Within HSE06, zinc substituting for copper (Zn_Cu) in AgCu₂Cl₄ (space group P4̄2m, #111) (1 in 8) (remark: doubtful: it includes the strain energy of another functional's geometry) is found to have a substitution energy E_sub of -2.49 eV.
Within HSE06, lithium substituting for copper (Li_Cu) (site 2 of 2) in PtCu₃ (space group I4/mmm, #139) (1 in 24) is found to have a substitution energy E_sub of -0.54 eV.
Within PET-OMAD-S (machine-learned potential), zirconium substituting for strontium (Zr_Sr) in Sr₂Pd₆Ge₃ (space group P31m, #157) (1 in 6) is found to have a substitution energy E_sub of 0.45 eV.
Within PET-OMat-S (machine-learned potential), Ge substituting for Si (site 1 of 2) in MgRh2Zn3Si2 (space group P3m1) (1 in 8) is found to have a substitution energy E_sub of 0.37 eV.
Within PET-MAD-S 1.6 (machine-learned potential), lithium substituting for copper (Li_Cu) in Pt₂CuAl (space group Pmmm, #47) (1 in 8) is found to have a substitution energy E_sub of -0.85 eV.
Within PBEsol, scandium substituting for titanium (Sc_Ti) in TiPd₂Au₄ (space group C2/m, #12) (1 in 4) is found to have a substitution energy E_sub of -0.89 eV.
Within PBEsol, indium substituting for vanadium (In_V) in Ti₂VO₆ (space group C222, #21) (1 in 4) is found to have a substitution energy E_sub of 2.27 eV.
S substituting for O (site 2 of 5) in Lu2SiO5 (space group P21/c) (1 in 20) was studied in vdW-DF (remark: doubtful: it includes the strain energy of another functional's geometry), where its substitution energy E_sub equals 3.48 eV.